Calculated properties

We ran PBEsol on a neutral As-on-Zr antisite in half-Heusler ZrIrAs (space group F-43m) (48-atom cell, from the pure elements) and found that its E_f is 2.38 eV. We ran PBEsol on the neutral V_In defect (site 1 of 3) in ordered Sc₀.₅In₀.₅N (space group P4mm, tetragonal) (48-atom cell, chemical potentials of the pure elements) (remark: doubtful) and found that its E_f is 4.33 eV. When the neutral Pt_Rh defect in CdPtRh₂O₆ (space group Cmmm, orthorhombic) (30-atom cell, chemical potentials of the pure elements) is calculated with PBEsol, the E_f is 0.49 eV. When the neutral Cu_Sn defect in Ni₂CuSn (space group P4/mmm, tetragonal) (32-atom cell, chemical potentials of the pure elements) is calculated with r2SCAN, the E_f is 0.48 eV.